Simulation summary

amorphous mixed oxide of indium, gallium and zinc in the atomic proportions 4:2:3, Ga atom (with a share of the trapped electrons; neighbours O at 1.89, 1.91 and 1.91 Å; nearest metal Zn at 2.71 Å; 1.69 Å from the defect) at an O vacancy (charge 0; the missing O was bonded to 1 In, 1 Ga and 2 Zn; nearest metals Ga at 1.7 Å, Zn at 1.9 Å, Zn at 2.0 Å, In at 2.9 Å and Ga at 3.2 Å) by HSE06 ΔSCF on r²SCAN geometries (remark: not checked against measurements; a learned potential made the glass) -> Ga 2p core-level shift (CLS) from the mean Ga binding energy in the pristine film -0.15 eV